Simulation summary

At the PBE+D3(BJ) level, monoclinic tin platinum sulfide (SnPtS4) [P2/m] shows a lattice constant a of 5.285 Å, a lattice constant b of 3.630 Å, a lattice constant c of 6.252 Å, a density of 6.121 g/cm³, a mean distance to the nearest neighbour of 2.430 Å and a mean distance from Sn to its 6 nearest neighbours of 2.568 Å.
At the PBE level, the (10-10) facet of trigonal intermetallic NiCu2Al3 [P-3m1] (thickness t = 3.6 Å) (remark: doubtful: it includes the strain energy of another functional's geometry) shows a surface energy of 1.47 J/m2.